Simulation summary

1. 1T-HfS2 in P-3m1, vanadium (V, which isn't a vacancy) on Hf's site, with the pure elements as reservoirs: HSE06 hybrid DFT (remark: a hybrid suits this metal reservoir poorly; not checked against measurements) formation energy for EF in the middle of the band gap 1.98 eV, equilibrium charge state for a mid-gap Fermi level -1 e, ΔEf(q = 0) with the Fermi energy at the VBM 2.52 eV, ΔEf(q = -1) with the Fermi energy at the VBM 2.91 eV, ΔEf(q = -2) with the Fermi energy at the VBM 4.68 eV
2. Ge4SeS3 in P-1, #2, Te substitutional on S, an ordered alloy, on the 2i site with 3 Ge neighbours at a mean 2.43 Å, with the pure elements as reservoirs: r2SCAN+rVV10 with HSE06 band edges (remark: not converged with the cell's size; not checked against measurements) formation energy for EF in the middle of the band gap 0.77 eV, equilibrium charge state for a mid-gap Fermi level 0.00 e
3. zircon-type hafnium(IV) silicate, N substitutional on O, with the pure elements as reservoirs: rev-vdW-DF2 with HSE06 band edges (remark: not checked against measurements) formation energy for EF in the middle of the band gap 4.25 eV, equilibrium charge state for a mid-gap Fermi level -1 e
4. BiSbTe3 in P2/m, #10, Al substitutional on Sb, an ordered alloy, with the pure elements as reservoirs: HSE06 hybrid DFT (remark: an unsure finite-size correction; not checked against measurements) formation energy for EF in the middle of the band gap -0.70 eV, equilibrium charge state for a mid-gap Fermi level 0.00 e, ΔEf(q = 0) with the Fermi energy at the VBM -0.70 eV
5. MgZnSe2 in P-4m2, #115, Ca substitutional on Zn, an ordered alloy, with the pure elements as reservoirs: r2SCAN+rVV10 with HSE06 band edges (remark: not converged with the cell's size; not checked against measurements) formation energy for EF in the middle of the band gap -1.98 eV, equilibrium charge state for a mid-gap Fermi level 0.00 e
6. ferroelectric lithium metatantalate in R3c, #161, Rh substitutional on Li, with the pure elements as reservoirs: HSE06 hybrid DFT (remark: a hybrid suits this metal reservoir poorly; not checked against measurements) formation energy for EF in the middle of the band gap 2.64 eV, equilibrium charge state for a mid-gap Fermi level 2 e, ΔEf(q = +4) with the Fermi energy at the VBM -5.09 eV, ΔEf(q = +3) with the Fermi energy at the VBM -4.16 eV, ΔEf(q = +2) with the Fermi energy at the VBM -2.79 eV, ΔEf(q = +1) with the Fermi energy at the VBM 0.99 eV
7. silicon carbodiimide nitride in Aea2, #41, Fe interstitial defect, with the pure elements as reservoirs: r2SCAN with HSE06 band edges (remark: a lower state may be missing; not checked against measurements) formation energy for EF in the middle of the band gap 2.73 eV, equilibrium charge state for a mid-gap Fermi level 1 e
8. WO3 in P21/c, Ba on W's site, with the pure elements as reservoirs: rev-vdW-DF2 with HSE06 band edges (remark: not converged with the cell's size; not checked against measurements) formation energy for EF in the middle of the band gap 6.07 eV, equilibrium charge state for a mid-gap Fermi level 0.00 e
9. Zn4SeS3 in P-43m, In on Zn's site, an ordered alloy, with the pure elements as reservoirs: r2SCAN with HSE06 band edges (remark: not checked against measurements) formation energy for EF in the middle of the band gap 0.64 eV, equilibrium charge state for a mid-gap Fermi level 1 e
10. zircon (ZrSiO4), Be substitutional on Zr, with the pure elements as reservoirs: rev-vdW-DF2 with HSE06 band edges (remark: not checked against measurements) formation energy for EF in the middle of the band gap 6.69 eV, equilibrium charge state for a mid-gap Fermi level -2 e
11. MgZn7Se8 in F-43m, #216, Cd substitutional on Mg, an ordered alloy, with the pure elements as reservoirs: r2SCAN with HSE06 band edges (remark: not checked against measurements) formation energy for EF in the middle of the band gap 1.48 eV, equilibrium charge state for a mid-gap Fermi level 0.00 e
12. 3R-MoS2 in R3m, interstitial Au, with the pure elements as reservoirs: HSE06 hybrid DFT (remark: a lower state may be missing; not checked against measurements) formation energy for EF in the middle of the band gap 2.69 eV, equilibrium charge state for a mid-gap Fermi level 1 e, ΔEf(q = +1) with the Fermi energy at the VBM 2.04 eV